[DFT (LDA)] dicobalt nitride (Co2N) (space group Pnnm, #58), sheared by +1.8% between the [001] and [100] axes: calculated band gap = 0.00 eV
[SCAN] manganese disilicide (MnSi2) (space group P4/mmm, #123) (remark: doubtful: it includes the strain energy of another functional's geometry): formation energy = -0.23 eV/atom
[WC] MoPtNi2 intermetallic (space group I4/mmm, #139): density of states within about 0.2 eV of the Fermi level = 0.810 states/eV per atom, mean Fermi velocity = 3.426 10⁵ m/s
[DFT-r2SCAN] cadmium silicon phosphide (CdSiP2) (space group I-42d, #122): lattice constant a = 5.694 Å, lattice constant c = 10.48 Å, density = 3.956 g/cm³, mean distance to the nearest neighbour = 2.334 Å; vs experiment: a = 5.679, c = 10.431 Å (chalcopyrite, 298 K), density = 4 g/cm³ (chalcopyrite)
[HLE17] Rb2CuAgZn2Se4 (space group C2/m, #12) (remark: doubtful): hole mass (harmonic mean over directions) = 1.212 m_e
[WC] Hf2Mo intermetallic (space group I4/mmm, #139): density of states within about 0.2 eV of the Fermi level = 1.410 states/eV per atom, mean Fermi velocity = 3.274 10⁵ m/s
[DFT-HSE06] CaScAu2Ga2 intermetallic (space group P-3m1, #164), at 2 GPa: calculated band gap = 0.00 eV
[DFT (LDA)] Lu2PbCl2 (lutetium lead chloride) (space group R-3m, #166): density of states within about 0.2 eV of the Fermi level = 0.207 states/eV per atom
[DFT-HSE06] RbCaH2F (space group P4/mmm, #123), [100] axis strained uniaxially by -0.8%: calculated band gap = 4.24 eV
[AM05] Sc2MoZn5 (space group I4mm): density of states within about 0.2 eV of the Fermi level = 0.760 states/eV per atom
[PBEsol+DMFT] Fe2InB2 (space group Cmmm): largest lasting moment of a d shell in the paramagnet = 0.698 μB, largest instantaneous moment of a d shell = 1.819 μB, mass enhancement of the quasiparticles = 2.071
[r2SCAN0] CsMg2Cd2P3 (space group R-3m): calculated smallest direct gap = 2.332 eV
[DFT-HSE06] Mg2AuSn intermetallic (space group P4/mmm, #123): mean Fermi velocity = 11.43 10⁵ m/s
[Stillinger-Weber (force field)] Cd3S2Se (space group P-4m2, #115): volume = 25.8 Å³/atom
[DFT-HSE06] titanium dioxide(B), uniaxial strain ∥ [001]: +1.5%, transverse dimensions constant: calculated smallest direct gap = 4.542 eV; vs experiment: unstrained TiO2 (anatase, I41/amd): smallest direct gap = 3.5 eV
[PET-OMat-S (machine-learned potential)] HfMoCu intermetallic (space group P4/nmm, #129): shear modulus (Hill average) = 74.49 GPa, Young's modulus (Hill average) = 193.8 GPa, elastic constant C11 = 255.8 GPa, elastic constant C12 = 118.1 GPa, elastic constant C13 = 113.3 GPa, elastic constant C33 = 258.6 GPa
[DFT-HSE06] NbRh4Al5 intermetallic (space group P4/mmm, #123): density of states within about 0.2 eV of the Fermi level = 0.227 states/eV per atom, shear modulus (Hill average) = 109.6 GPa, Young's modulus (Hill average) = 278.1 GPa, elastic constant C11 = 363.3 GPa, elastic constant C12 = 114.0 GPa, elastic constant C13 = 140.9 GPa
[PET-OMat-S (machine-learned potential)] SrNiCuSi (strontium nickel copper silicide) (space group P-6m2, #187): bulk modulus = 70 GPa
[PET-OMat-S (machine-learned potential)] Rb2K2Sr3CaSb4 (space group Fmm2): transverse speed of sound in a polycrystal = 1.467 km/s, elastic Debye temperature = 137.6 K
[DFT-r2SCAN] TaRhCo4 intermetallic (space group F-43m, #216): density of states within about 0.2 eV of the Fermi level = 1.028 states/eV per atom, spin polarisation near the Fermi level = -55.70 %, largest spin moment on one atom = 1.879 μB
[DFT-r2SCAN] YRh3B2 (yttrium rhodium boride) (space group P6/mmm, #191) (remark: without LO-TO splitting): highest zone-center phonon frequency = 587 cm-1
[DFT-PBEsol] LaRu2Ga3 (space group P6/mmm): density of states within about 0.2 eV of the Fermi level = 0.844 states/eV per atom, shear modulus (Hill average) = 51.44 GPa, Young's modulus (Hill average) = 136.7 GPa, elastic constant C11 = 172.6 GPa, elastic constant C12 = 84.29 GPa, elastic constant C13 = 118.9 GPa
[GAM] In2Ga2BAs5 (space group I-4m2, #119), [110] axis strained uniaxially by +3%: volume = 24.9 Å³/atom
[DFT-HSE06] Na2AgCl3 (space group Immm) (remark: without LO-TO splitting): highest zone-center phonon frequency = 177 cm-1